Computed values

substitutional In on an Hf site near the amorphous HfO2/amorphous InGaZn4O7 interface (a-HfO2 side, 0.6 Å from interface 2, site with 7 O nearest neighbors) was studied in r2SCAN (remark: one site in one model; involves a charge at which the stack's own anions bond to each other; not converged with the cell's size; the same calculation in HSE06 missed its lab check), where its spacing of the (q/q−1) and (q+1/q) charge transition levels, U_eff = ε(q/q−1) − ε(q+1/q), at q = 0 equals -0.56 eV. substitutional Ga on an Hf site near the amorphous HfO2/amorphous InGaZnO4 interface (a-HfO2 side, 1.7 Å from interface 2, site with 6 O nearest neighbors) was studied in TASK (remark: one site in one model; involves a charge at which the stack's own anions bond to each other; the same calculation in HSE06 missed its lab check), where its spacing of the (q/q−1) and (q+1/q) charge transition levels, U_eff = ε(q/q−1) − ε(q+1/q), at q = 0 equals -0.30 eV. Within HSE06, a Si vacancy near the interface of nitrided SiO2 on the polar faces of 4H-SiC (1.3 Å into the 4H-SiC from interface 2, the C face, (000-1), of 4H-SiC against nitrided SiO2, at a site bonded to 2 C + 2 N) (remark: one site in one model; the defect moves or rebonds away from this site; includes a wider rearrangement of the stack; not converged with the cell's size; this method missed its lab check) is found to have a spacing of the (q/q−1) and (q+1/q) charge transition levels, U_eff = ε(q/q−1) − ε(q+1/q), at q = +1 of -0.13 eV and a spacing of the (q/q−1) and (q+1/q) charge transition levels, U_eff = ε(q/q−1) − ε(q+1/q), at q = 0 of 0.67 eV. Within HISS, an oxygen vacancy (V_O) in the vicinity of the β-Ga2O3(-201)/amorphous Al2O3 interface (a-Al2O3 side, 5.0 Å from interface 1, site with 3 Al nearest neighbors) (remark: one site in one model; a lower structure may be missing; the same calculation in HSE06 missed its lab check) is found to have a spacing of the (q/q−1) and (q+1/q) charge transition levels, U_eff = ε(q/q−1) − ε(q+1/q), at q = +1 of -0.91 eV.